Computed values

CaMgSn2O6 (space group Imm2); r²SCAN; mean distance from Mg to its 5 nearest neighbours: 2.142 Å